| compound | space group | system | method | strain energy [meV/atom] | uniaxial stress σ (positive in tension) [GPa] |
|---|---|---|---|---|---|
| N | P-1 | +1.5% uniaxial strain along [010], other dimensions held | MACE-MPA-0+D3(BJ) (machine-learned potential) | 0.121 | 0.054 |